| Crystal | Symmetry | Case | Method | Remark | Result |
|---|---|---|---|---|---|
| W2NiB2 | Immm | - | r2SCAN with spin–orbit coupling | The undoped crystal's own electrons and holes change the coefficient by 10 μV/K or more up to 10²¹ per cm³ at 300 K, up to 10²¹ at 600 K and up to 10²¹ at 900 K, and the second set's often at heavier doping and lower temperature too. Those values hang on the overlap, and on giving electrons and holes the same relaxation time. r2SCAN can close a real gap. HSE06 gives these bands no gap | undoped Seebeck coefficient (300 K) 3 μV/K; undoped Seebeck coefficient (600 K) 14 μV/K; undoped Seebeck coefficient (900 K) 15 μV/K |
| RbY2CuS4 | Cmcm | - | DFT-r2SCAN | without LO-TO splitting | highest zone-center phonon 333 cm-1 |
| Au3SbS3 | R3c | - | HSE06 with spin–orbit coupling | - | undoped conductivity over relaxation time (900 K) 5.6e-05 ×10¹⁸ per Ω m s |
| Hf3SiO8 | P-43m | at 600 K | DFT-r2SCAN | - | median free path (heat carriers) 7.1 nm; median speed (heat carriers) 2.9 km/s; median lifetime (heat carriers) 2.5 ps |